Computed values

TaWVC3 [P3m1, No. 156] was studied in PBEsol, where its elastic stiffness constant C33 equals 556.0 GPa, its elastic stiffness constant C44 equals 249.7 GPa, its Hill-averaged Poisson ratio equals 0.248, its longitudinal wave speed c_L in a polycrystal equals 7.092 km/s, its aggregate shear-wave velocity V_S equals 4.107 km/s and its θ_D from elastic constants equals 629.9 K.

Within mBEEF, S_P in Ti4P3 [I-43d, No. 220] (substitution level 1/12) is found to have an energy of substitution of 0.1 eV.

Within HSE06, the (010) surface of Nb2Co3Cu [Ama2] (12.3 Å film) (remark: doubtful: it includes the strain energy of another functional's geometry) is found to have an E_surf of 2.3 J/m2.

Within r²SCANh, SnGeO3 [R-3] is found to have an optical absorption threshold at 10 per micron of 4.004 eV, a R(589 nm) of 12.41 %, a real refractive index (589 nm) of 2.088, an optical constant k at λ = 589 nm of 0.000, a real refractive index (193 nm) of 1.876 and an optical constant k at λ = 193 nm of 0.829.

Neutral Ge_Si in Ge4Si [I4_1/amd, No. 141] (periodic cell with 50 atoms) was studied in LDA, where its theoretical widest gap in the density of states around E_F equals 0.290 eV and its theoretical energy gap between occupied and unoccupied states equals 0.290 eV. When undoped Ge0.8Si0.2 (alloy, Fd-3m) is measured, the band gap is 0.86 eV (single crystal).

Within PBEsol, TiVCoAl [F-43m] is found to have a net magnetization of 0.8 Bohr magnetons per atom.

A (11-20)-oriented surface of LuFrS2 [P6_3/mmc, No. 194] (4.0 Å thick film) was studied in PET-MAD-S 1.6 (machine-learned potential), where its E_surf equals 0.3 J/m2.

A (100)-oriented surface of PdCoP [P4/nmm, No. 129] (7.1 Å thick film) was studied in HSE06 (remark: doubtful: it includes the strain energy of another functional's geometry), where its E_surf equals 1.8 J/m2.

Within r2SCAN, CoMo5Ta6 [Immm, No. 71] is found to have a cell volume per atom of 16 Å3/atom.

Within LDA (VWN), a (001)-oriented surface of CrZrB [P4/nmm, No. 129] (6.7 Å thick film) (remark: doubtful: it includes the strain energy of another functional's geometry) is found to have an E_surf of 2.0 J/m2.

AuRh2Zr2 [P4/mbm, No. 127] was studied in HSE06 (remark: doubtful: it includes the strain energy of another functional's geometry), where its formation enthalpy equals -0.9 eV per atom.

Zn4BeS3Te2 [R3m, No. 160] was studied in PBEsol, where its θ_D from elastic constants equals 296.7 K.

Within SevenNet-l3i5 (machine-learned potential), Ru3Co2Mn [Amm2, No. 38] is found to have a cell volume per atom of 13 Å3/atom.

Within HSE06, the (010) surface of Cr2Ag2SbS6 [C2/m] (5.4 Å film) is found to have an E_vac − E_VBM of 5.5 eV.

Within PBEsol+DMFT, neutral Mn_Ir in AlIrMn2 [F-43m, No. 216] (periodic cell with 32 atoms) is found to have a maximum PM-phase persistent d-shell moment of 3.563 μ_B and a largest instantaneous d-electron local moment of 3.732 μ_B.

Pt4Mg5Ga [C2/m] was studied in SG4 (remark: doubtful: it includes the strain energy of another functional's geometry), where its formation enthalpy equals -0.6 eV per atom.

Ga_W in W2B [I4/mcm, No. 140] (substitution level 1/16) was studied in OFR2, where its N(E) within ~0.4 eV of E_F equals 0.485 states/eV per atom.

Cl substituting for Se in CdInAlSe4 [I-4] (1 in 20) was studied in PBEsol, where its theoretical widest gap in the density of states around E_F equals 1.210 eV and its theoretical energy gap between occupied and unoccupied states equals 0.000 eV.

Ga4Mn3YO12 [Im-3, No. 204] was studied in mTASK (remark: not the ground state), where its net magnetization equals 0.6 Bohr magnetons per atom.

Within PBEsol, a (001)-oriented surface of Al3Fe [P4_2/mnm, No. 136] (9.4 Å thick film) is found to have an E_surf of 2.3 J/m2.

A sheet of Ge6SnSe8 [R-3] (1 layer) was studied in r²SCAN+rVV10, where its electron effective mass equals 0.38 m0.

Within HSE06, La2NiS [Cmcm] is found to have a N(E) within ~0.2 eV of E_F of 0.540 states/eV per atom.

Within SCAN+rVV10, a (10-10)-oriented surface of Ag3Ca3AsSb2 [P-62m, No. 189] (12.7 Å thick film) is found to have an E_surf of 1.0 J/m2.

Neutral B_i in Pt7SrBa2B2 [C2/m, No. 12] (periodic cell with 36 atoms) was studied in r²SCAN+rVV10, where its N(E) within ~0.4 eV of E_F equals 0.272 states/eV per atom.

Within PBEsol, Mg substituting for Ga (site 4 of 4) in Ga4Al2PSb5 [P3m1] (1 in 12) is found to have an energy of substitution of 0.2 eV.

Within r²SCAN+rVV10, Ru3GeSi2 [P4/mmm, No. 123] is found to have a N(E) within ~0.2 eV of E_F of 0.149 states/eV per atom.

Al2CoHf [Cmcm, No. 63] was studied in LDA (remark: doubtful: it includes the strain energy of another functional's geometry), where its formation enthalpy equals -0.6 eV per atom.

A (110)-oriented surface of M-type TaGdO4 (4.8 Å thick film) was studied in HSEsol, where its EA equals 1.1 eV.

Neutral Vac_Ge (site 2 of 3) in IrGe2 [C2/m, No. 12] (periodic cell with 36 atoms) was studied in HSE06 (remark: doubtful), where its N(E) within ~0.4 eV of E_F equals 0.301 states/eV per atom.

Within r2SCAN, neutral Li_i in AlGa3P2Sb2 [Amm2, No. 38] (periodic cell with 32 atoms) is found to have a theoretical widest gap in the density of states around E_F of 0.540 eV and a theoretical energy gap between occupied and unoccupied states of 0.000 eV.

Sr_Ca in cubic CaSiO3 perovskite (12.5% Sr substitution) was studied in GW (G₀W₀@HSE06), where its theoretical widest gap in the density of states around E_F equals 6.808 eV and its theoretical energy gap between occupied and unoccupied states equals 6.808 eV.

A (110)-oriented surface of V5Ti [C2/m, No. 12] (3.6 Å thick film) was studied in PBEsol, where its N(E) within ~0.2 eV of E_F equals 1.876 states/eV per atom.